DFT results

DFT (PBEsol) gives MoPt2Si3 (Pmc2_1, #26) (-1.5% uniaxial strain along [001]) a longest distance from Mo to its first shell of neighbours of 2.914 Å and a mean transverse strain of 0.388 %.